Computed values

* CaNi2O5 (Pmmn): PBEsol+DMFT largest paramagnetic-state d-shell local moment at long times 1.014 Bohr magnetons, max. d-shell μ_inst 1.409 Bohr magnetons, QP mass enhancement 3.537
* Al₃Cr (No. 139), antimony substitutional on chromium, 1 out of 8: PBEsol+DMFT largest paramagnetic-state d-shell local moment at long times 2.144 Bohr magnetons, max. d-shell μ_inst 2.784 Bohr magnetons
* Ni3GaB (R-3m): PBEsol+DMFT largest paramagnetic-state d-shell local moment at long times 0.057 Bohr magnetons, max. d-shell μ_inst 1.013 Bohr magnetons, QP mass enhancement 1.248
* MnFe2Al (I4/mmm): PBEsol+DMFT largest paramagnetic-state d-shell local moment at long times 2.327 Bohr magnetons, max. d-shell μ_inst 2.788 Bohr magnetons
* Fe₄VSc (No. 216), tantalum substitutional on scandium, 1 out of 4: PBEsol+DMFT largest paramagnetic-state d-shell local moment at long times 1.003 Bohr magnetons, max. d-shell μ_inst 2.172 Bohr magnetons
* Al₂MnV (No. 123): PBEsol+DMFT largest paramagnetic-state d-shell local moment at long times 2.372 Bohr magnetons, max. d-shell μ_inst 2.821 Bohr magnetons
* PtRh4Ni3 (Pmm2): PBEsol+DMFT largest paramagnetic-state d-shell local moment at long times 0.296 Bohr magnetons, max. d-shell μ_inst 1.305 Bohr magnetons, QP mass enhancement 1.560
* NiBa₂O₄ (No. 139): PBEsol+DMFT largest paramagnetic-state d-shell local moment at long times 0.175 Bohr magnetons, max. d-shell μ_inst 1.237 Bohr magnetons
* Ni₄PtCo₂ (No. 44), (010) face, 3.5 Å thick film: PBEsol+DMFT largest paramagnetic-state d-shell local moment at long times 1.806 Bohr magnetons, max. d-shell μ_inst 1.932 Bohr magnetons
* FeIrGa (P-62m): PBEsol+DMFT largest paramagnetic-state d-shell local moment at long times 2.464 Bohr magnetons, max. d-shell μ_inst 2.722 Bohr magnetons
* Sc3Hf3MnTeSe (P-6): PBEsol+DMFT largest paramagnetic-state d-shell local moment at long times 0.539 Bohr magnetons, max. d-shell μ_inst 1.976 Bohr magnetons, QP mass enhancement 1.158
* InCo₄S₈ (No. 216), (001) face, 9.6 Å thick film: PBEsol+DMFT largest paramagnetic-state d-shell local moment at long times 0.203 Bohr magnetons, max. d-shell μ_inst 1.375 Bohr magnetons, QP mass enhancement 1.234
* Zr4Sn4Fe2CoNi (P4): PBEsol+DMFT largest paramagnetic-state d-shell local moment at long times 0.799 Bohr magnetons, max. d-shell μ_inst 1.892 Bohr magnetons, QP mass enhancement 1.661
* NiMgN (No. 131), manganese substitutional on magnesium, 1 out of 8: PBEsol+DMFT largest paramagnetic-state d-shell local moment at long times 2.496 Bohr magnetons, max. d-shell μ_inst 3.005 Bohr magnetons
* NbAlCN (No. 156), boron substitutional on carbon, 1 out of 9: PBEsol+DMFT largest paramagnetic-state d-shell local moment at long times 0.123 Bohr magnetons, max. d-shell μ_inst 1.621 Bohr magnetons
* NiCo₄Rh₂Ir (No. 139): PBEsol+DMFT largest paramagnetic-state d-shell local moment at long times 0.903 Bohr magnetons, max. d-shell μ_inst 1.686 Bohr magnetons, QP mass enhancement 2.160